Computed values

compound & symmetry & system & theory & remark & result \\
\hline
SiO$_2$ (amorphous, surface OH: 4.1 nm⁻²) & - & band of the symmetric N-C stretch of CH3 bonded to N (mixed with the rock of CH3 bonded to N; one mode per cell) at the reacting site after the step O-H* + O-Hf(C5H5)(NMe2)2* → (O)2Hf(C5H5)(NMe2)* + HNMe2 (earlier: HfCp(NMe2)3 binds at O-H and loses NMe2 as HNMe2), 1.5 nm² cell & PBEsol & not checked against measurements; one small patch, and a learned potential made the glass; the product may have lower forms & infrared intensity (per cell, field normal to the surface) 32 km/mol \\
gaseous InMe(NHtBu) & - & name: (tert-butylamido)(methyl)indium & r²SCAN-D4//ωB97X-D3(BJ) & not checked against measurements & vertical ionization energy 6.99 eV; adiabatic ionization energy 5.90 eV; vertical electron affinity 0.90 eV; adiabatic electron affinity 1.53 eV; anion vertical detachment energy 1.70 eV \\
gaseous Ru(CO)4(NMe3) & - & name: tetracarbonyl(trimethylamine)ruthenium & binary-encounter-Bethe (BEB) theory on Hartree-Fock orbitals with an ωB97M-V threshold & not checked against measurements; Hartree-Fock's electronic state may differ from DFT's & total electron-impact ionization cross section at 50 eV 22.7 Å²; total electron-impact ionization cross section at 70 eV 25.0 Å²; total electron-impact ionization cross section at 100 eV 25.3 Å²; total electron-impact ionization cross section at 200 eV 21.2 Å²; total electron-impact ionization cross section at 500 eV 13.0 Å²; total electron-impact ionization cross section at 1000 eV 8.00 Å² \\
Cu & Fm-3m & interstitial C, under 1 bar each of CH4 and H2, if no compound forms & PBEsol on rescaled r²SCAN geometries & the same calculation in r2SCAN missed its lab check on heats of solution & log10 of the solubility in C atoms per host atom (100 °C) -42.6; log10 of the solubility in C atoms per host atom (400 °C) -21.3; log10 of the solubility in C atoms per host atom (800 °C) -11.2 \\